DFT results

We ran DD-PBE0 on the chlorine-on-oxygen substitutional defect in InGaZnO<sub>4</sub> (amorphous) (first shell of the O site before the defect is introduced: Ga at 1.92 Å, Zn at 1.94, 1.99 and 2.06 Å) (remark: a learned potential made the glass; not checked against measurements; one site in one model) and found that its (+1/-1) CTL below the CBM is -0.80 eV.